Crystal & Symmetry & System & Functional & Remark & Result \\
\hline
4H-silicon carbide & P6$_{3}$mc & vacancy-B pair (VC–BC) & HSE06 & shallow levels aren't counted & highest stable charge state q$_{max}$ 1 e; minimum stable charge -1 e \\
baddeleyite-type hafnium oxide & - & Ta-Ba pair (TaHf–BaHf) & HSE06 & the host may rearrange around Ba_Hf–Ta_Hf(+2); a lower state of Ba_Hf–Ta_Hf(+2) may be missing; shallow levels aren't counted & highest stable charge state q$_{max}$ 2 e \\